Simulation summary

Pca2_1 Hf0.5Zr0.5O2 (101) slab in vacuum (8 cation layers), polar axis c, Hf and Zr in alternate planes, with 3 H2O taken up on each face per 37 Å² cell | r²SCAN+rVV10 (remark: not checked against measurements; it may have no barrier to the lower form; only metastable) | Δd_1,2/d_bulk (cation layers counted from the positive-polarization face) -9.5 % | Δd_2,3/d_bulk (cation layers counted from the positive-polarization face) 2.4 % | Δd_3,4/d_bulk (cation layers counted from the positive-polarization face) 0.8 % | Δd_4,5/d_bulk (cation layers counted from the positive-polarization face) 0.6 % | Δd_5,6/d_bulk (cation layers counted from the positive-polarization face) 1.3 % | Δd_6,7/d_bulk (cation layers counted from the positive-polarization face) 0.6 %